Task: estimate the rVV10 result for face-centered cubic argon (at 6 GPa).
Answer: volume per atom 23.9 Å³/atom

Task: estimate the PET-OMAD-S (machine-learned potential) result for orthorhombic Y3NbO7 [Cmcm] (+2.4% biaxial strain in the (001) plane).
Answer: volume per atom 13.2 Å³/atom

Q: What does HSE give for monoclinic CoAgNi6 [P2/m] (remark: doubtful: the cell isn't fully relaxed)?
A: The volume per atom is 12.3 Å³/atom.

Q: What does GGA-PBEsol give for trigonal Mn4NiCu5 [P3m1] (remark: not the ground state; doubtful)?
A: The volume per atom is 10.9 Å³/atom.